Computed values

[r²SCAN+rVV10] hexagonal thallium indium diselenide in P63/mmc, #194: E_hull (compound itself excluded from the hull) = 23 meV atom⁻¹
[r2SCAN] rhombohedral RbMg2GaF6 in R3m, #160: E_hull (compound itself excluded from the hull) = 112 meV atom⁻¹
[r2SCAN] TbTl in Cmcm: E_hull (compound itself excluded from the hull) = -18 meV atom⁻¹
[r2SCAN] cubic CaZn in Pm-3m, #221: E_hull (compound itself excluded from the hull) = 23 meV atom⁻¹